First-principles data

## Pt₈Ca₃Sb (R3m, rhombohedral), 121Sb Mössbauer resonance
r²SCAN results
isomer shift against InSb (Sb): -2.42 mm/s
quadrupole coupling (Sb): -0.52 mm/s
field gradient Vzz (Sb): 1.19 ×10²¹ V/m²
field gradient's asymmetry (Sb): 0.00

## Ga₂Ni₅Sb (I4/mmm, tetragonal), 121Sb Mössbauer resonance
r²SCAN results
isomer shift against InSb (Sb): 2.91 mm/s
quadrupole coupling (Sb): -1.78 mm/s
field gradient Vzz (Sb): 4.05 ×10²¹ V/m²
field gradient's asymmetry (Sb): 0.00

## Sc₂Na₃SbTe₆ (C2/m, monoclinic), 121Sb Mössbauer resonance
r2SCAN+rVV10 results
isomer shift against InSb (Sb): -6.97 mm/s
quadrupole coupling (Sb): 1.34 mm/s
field gradient Vzz (Sb): -3.05 ×10²¹ V/m²
field gradient's asymmetry (Sb): 0.02

## MnSb₂O₆Se (C2/c, monoclinic), 121Sb Mössbauer resonance
r²SCAN results
isomer shift against InSb (Sb): -5.04 mm/s
quadrupole coupling (Sb): 14.77 mm/s
field gradient Vzz (Sb): -33.7 ×10²¹ V/m²
field gradient's asymmetry (Sb): 0.27

## U2SbO2 (I4/mmm), 121Sb Mössbauer spectrum
r²SCAN results
isomer shift against InSb (Sb): 1.28 mm/s
quadrupole coupling (Sb): 0.97 mm/s
field gradient Vzz (Sb): -2.20 ×10²¹ V/m²
field gradient's asymmetry (Sb): 0.79

## TiTlSbO₆ (P312, trigonal), 121Sb Mössbauer resonance
r²SCAN results
isomer shift against InSb (Sb): 8.09 mm/s
quadrupole coupling (Sb): -1.57 mm/s
field gradient Vzz (Sb): 3.59 ×10²¹ V/m²
field gradient's asymmetry (Sb): 0.00

## Pt₂SbS₄ (I4₁/a, tetragonal), 121Sb Mössbauer resonance
r²SCAN results
isomer shift against InSb (Sb): -6.07 mm/s
quadrupole coupling (Sb): -5.71 mm/s
field gradient Vzz (Sb): 13.0 ×10²¹ V/m²
field gradient's asymmetry (Sb): 0.00

## Au₂Rb₄SbP (Amm2, orthorhombic), 121Sb Mössbauer resonance
r2SCAN+rVV10 results
isomer shift against InSb (Sb): 1.23 mm/s
quadrupole coupling (Sb): 6.05 mm/s
field gradient Vzz (Sb): -13.8 ×10²¹ V/m²
field gradient's asymmetry (Sb): 0.34